Ba3Sr2Ge3 [Cmcm] / DFT (r2SCAN) / formation energy per atom -0.55 eV per atom
CsScH3 [P63/mmc] / r²SCAN+rVV10 / formation energy per atom -0.35 eV per atom